DFT results

barite (barium sulphate) / r2SCAN meta-GGA / static dielectric constant 11; vs observed: static permittivity 7.65 (barite, single crystal, principal axis 1)
kalininite (zinc thiochromite) / revTPSS / formation energy -0.8 eV per atom